DFT results

We ran rev-vdW-DF2 on Mo_S in free-standing monolayer 2H-MoS₂ under 2% biaxial compressive strain and found that its stable charge state at midgap Fermi level is 0.00 e.